DFT results

formula & space group & case & theory & remark & formation energy [eV atom⁻¹] \\
\hline
La2Ni3Ge & P-6m2 & - & PET-OMat-S (machine-learned potential) & - & -0.52 \\
PtTa$_{2}$S$_{4}$Se$_{2}$ & C2/m & - & r²SCAN+SOC & doubtful: it includes the strain energy of another functional's geometry & -0.93 \\
Ca$_{2}$MnIr$_{4}$P$_{3}$ & P-4m2 & - & PBEsol & not the ground state & -0.75 \\
Sc$_{4}$Zn$_{6}$SiGe & Fmm2 & - & LDA & - & -0.53 \\
AgNbS3 & Cmcm & - & LDA & doubtful: it includes the strain energy of another functional's geometry & -0.88 \\
HfZr$_{3}$Se$_{6}$ & R3 & - & PET-MAD-S 1.6 (machine-learned potential) & - & -1.56 \\
Ti$_{3}$Fe$_{2}$Al & P4/mmm & - & PET-OMat-S (machine-learned potential) & - & -0.37 \\
LuScO$_{3}$ & P6$_{3}$/mmc & - & PBEsol & - & -3.59 \\
LaBS3 & P21/m & - & LAK & doubtful: it includes the strain energy of another functional's geometry & -1.56 \\
Zr$_{4}$ZnGaC$_{2}$ & P-6m2 & - & r²SCAN & - & -0.74 \\
ZrTiPt$_{2}$Si$_{2}$ & R3m & - & r²SCAN & - & -1.09 \\
HfZrTaTe$_{4}$Se$_{2}$ & Cm & - & LDA & doubtful: it includes the strain energy of another functional's geometry & -0.81 \\
PdGeSe$_{3}$ & C2/m & - & r²SCAN+rVV10 & - & -0.35 \\
V$_{2}$NbGa$_{2}$ & P4/mbm & - & PBEsol & - & -0.22 \\
Ge$_{2}$BiSbS$_{2}$Te$_{3}$ & Cm & - & rev-vdW-DF2 & - & -0.17 \\
TiV$_{3}$O$_{8}$ & C222 & - & PBEsol & - & -2.59 \\
CsCdAs & P4/nmm & - & MS1 & doubtful: it includes the strain energy of another functional's geometry & -0.43 \\
Fr$_{2}$Ni$_{3}$S$_{4}$ & Fmmm & - & PBEsol & - & -0.77 \\
Cr$_{12}$Sn$_{3}$Si & Fm-3 & - & PBEsol & - & 0.07 \\
LuAlH$_{4}$F$_{2}$ & I4/mmm & - & r²SCAN+D4 & doubtful: it includes the strain energy of another functional's geometry & -1.49 \\
TaMoSe$_{4}$ & Pm & atomically thin sheet, 1 ML & rVV10 & - & -0.55 \\
MgLaAg & P-62m & - & HSE06 & doubtful: it includes the strain energy of another functional's geometry & -0.29 \\
Zr$_{3}$S$_{2}$Te$_{4}$ & R3 & - & r²SCAN & doubtful: it includes the strain energy of another functional's geometry & -1.30 \\
MgIn2S2Te2 & C2 & - & PET-OMat-S (machine-learned potential) & - & -0.64 \\